α-cristobalite SiO2(101) with a single-silanol density of 4.9 nm⁻², band of the symmetric C-H stretch of CH3 bonded to N (4 modes per cell) at the reacting site before the step O-Hf(C5H5)(NMe2)2* → O-HfH(C5H5)(NMe2)* + MeN=CH2 (earlier: HfCp(NMe2)3 binds at O-H and loses NMe2 as HNMe2), 1.6 nm² per periodic cell by r²SCAN+rVV10 -> mean length of the stretching bonds 1.100 Å, Cartesian force constant between the bond's two atoms (along the bond) 27.8 eV/Å²